According to DFT-r2SCAN, monoclinic InGa3Al4N8 in No. 8 (ε_[001] = +1%, uniaxial) has a length of lattice vector a of 21.36 Å, a cell length b of 3.174 Å, a cell length c of 5.597 Å, a mass density of 4.934 g cm⁻³, a mean nearest-neighbor separation of 1.915 Å and a shortest N–neighbor distance in the first coordination shell of 1.832 Å.
At the DFT-PBE level, CuAu-ordered Ga2PAs in No. 115 (biaxial ε∥ = -1%, (100) plane) shows a lowest zone-center optical phonon frequency (negative if imaginary) of 88.09 cm-1.